DFT results

r2SCAN meta-GGA run on Ba3TaTi2O9 in No. 123, at 9 gigapascals finished: ΔV/V0 = -4.517 %
r2SCAN meta-GGA run on Ta3Si5 in No. 123, at 5 gigapascals finished: ΔV/V0 = -2.791 %